First-principles data

We ran CHGNet 0.3.0 (machine-learned potential) on Ir7Cu (Fm-3m) and found that its volume per atom is 14.3 Å3/atom.
We ran PBEsol on Nb3Al4C6 (R-3m) and found that its volume per atom is 11.1 Å3/atom.
We ran EAM (force field) on Ni5Pd4CoFe (Cm) ((001) in-plane biaxial strain of +3%) and found that its volume per atom is 12.9 Å3/atom.
We ran PBEsol on InCu3SrS4 (Ama2) and found that its volume per atom is 19.6 Å3/atom.